First-principles data

When a neutral Mg-on-In antisite (MgIn) (next to 12 In) in In7Mg (Fm-3m) (Mg-rich limit, 32-atom supercell) is calculated with HSE06 hybrid DFT (remark: doubtful: it includes the strain energy of another functional's geometry), the formation energy is -0.35 eV.